[DFT (LDA)] RhNbBaO6(11-20) slab (P312), 5.3 Å thick layer (remark: doubtful: it includes the strain energy of another functional's geometry): surface energy = 0.91 J m⁻²
[DFT-HSE06] URb2O4(100) slab (I4/mmm), 8.7 Å thick layer: surface energy = 0.51 J m⁻²
[HISS] Mo2TaTi(110) slab (P4mm), 4.4 Å thick layer (remark: doubtful: it includes the strain energy of another functional's geometry): surface energy = 2.83 J m⁻²
[r2SCAN+rVV10] Cr3Si4 (I4/mmm), (110) surface, 4.3 Å film: surface energy = 2.03 J m⁻²
[MS-PBEl] CsScCdCl6 (P312), (11-20) surface, 10.0 Å film (remark: doubtful: it includes the strain energy of another functional's geometry): surface energy = 0.13 J m⁻²
[EAM (force field)] MoTa3(010) slab (P2_1/m), 6.9 Å thick layer: surface energy = 2.07 J m⁻²
[DFT-HSE06] CaSr2Ba3(100) slab (Cmmm), 16.6 Å thick layer (remark: doubtful: it includes the strain energy of another functional's geometry): surface energy = 0.32 J m⁻²
[DFT-HSE06] NbNiSi2 (P4/nmm), (100) surface, 8.9 Å film (remark: doubtful: it includes the strain energy of another functional's geometry): surface energy = 2.57 J m⁻²
[DFT-PBEsol] Cd3MgSTe3(11-20) slab (R3m), 8.9 Å thick layer: surface energy = 0.26 J m⁻²
[DFT (LDA)] K3BAs2(110) slab (C2/c), 6.3 Å thick layer (remark: doubtful: it includes the strain energy of another functional's geometry): surface energy = 0.29 J m⁻²
[HISS] TlFrCl3(110) slab (Fm-3m), 15.6 Å thick layer (remark: doubtful: it includes the strain energy of another functional's geometry): surface energy = 0.11 J m⁻²
[DFT-PBEsol] CuPd2Sc3(110) slab (P4/mmm), 6.9 Å thick layer: surface energy = 1.39 J m⁻²
[r2SCAN+rVV10] Ga4NiCo2Ir(10-10) slab (R-3m), 3.6 Å thick layer (remark: doubtful: it includes the strain energy of another functional's geometry): surface energy = 1.88 J m⁻²
[HISS] Sc3Ir2In3 (P-62m), (10-10) surface, 6.4 Å film (remark: doubtful: it includes the strain energy of another functional's geometry): surface energy = 1.71 J m⁻²
[PET-OMat-S (machine-learned potential)] Ni4PtCo4(110) slab (I4/mmm), 15.9 Å thick layer: surface energy = 2.67 J m⁻²
[DFT-PBEsol] beta-TaNO (P21/c), (110) surface, 3.5 Å film: surface energy = 1.46 J m⁻²
[DFT (LDA)] Nb2Si(100) slab (I4/mcm), 12.3 Å thick layer (remark: doubtful: it includes the strain energy of another functional's geometry): surface energy = 3.19 J m⁻²
[optB88-vdW] InMnCsCl6(11-20) slab (P312), 9.8 Å thick layer (remark: doubtful: it includes the strain energy of another functional's geometry): surface energy = 0.32 J m⁻²
[PET-OMAD-S (machine-learned potential)] RhLaCa2(110) slab (Cmcm), 11.2 Å thick layer: surface energy = 0.81 J m⁻²
[DFT-r2SCAN] ZrTl2F6(10-10) slab (P-3m1), 15.8 Å thick layer: surface energy = 0.16 J m⁻²
[WC] SrMgZn2Si2 (P-3m1), (11-20) surface, 6.3 Å film (remark: doubtful: it includes the strain energy of another functional's geometry): surface energy = 1.05 J m⁻²
[BEEF-vdW] Co4Fe(0001) slab (R-3m), 8.0 Å thick layer (remark: doubtful: it includes the strain energy of another functional's geometry): surface energy = 2.56 J m⁻²
[DFT-r2SCAN] Ni2RuW(100) slab (I-4m2), 3.7 Å thick layer: surface energy = 3.00 J m⁻²
[DFT (LDA)] PbCd4Te5 (Imm2), (100) surface, 6.9 Å film (remark: doubtful: it includes the strain energy of another functional's geometry): surface energy = 0.32 J m⁻²
[PET-OMat-S (machine-learned potential)] HgCd2MgTe4(11-20) slab (R3m), 9.2 Å thick layer: surface energy = 0.19 J m⁻²
[PET-OMat-S (machine-learned potential)] MoCS(010) slab (Cmc2_1), 15.1 Å thick layer: surface energy = 0.45 J m⁻²
[HSE12s] TiVCrMn (P4mm), (110) surface, 10.2 Å film (remark: doubtful: it includes the strain energy of another functional's geometry): surface energy = 2.92 J m⁻²
[WC] SnPd4Y2(10-11) slab (R-3m), 11.6 Å thick layer (remark: doubtful: it includes the strain energy of another functional's geometry): surface energy = 1.44 J m⁻²
[HISS+SOC] AuNb2(100) slab (P4/nmm), 6.7 Å thick layer (remark: doubtful: it includes the strain energy of another functional's geometry): surface energy = 2.47 J m⁻²
[DFT-HSE06] Hf2AlC MAX phase (P63/mmc), (10-10) surface, 11.2 Å film (remark: doubtful: it includes the strain energy of another functional's geometry): surface energy = 2.64 J m⁻²
[DFT-PBEsol] Rb2RuI6 (Fm-3m), (111) surface, 19.1 Å film: surface energy = 0.08 J m⁻²
[DFT-r2SCAN] PtAgCu5Al (R3m), (11-20) surface, 4.2 Å film: surface energy = 1.40 J m⁻²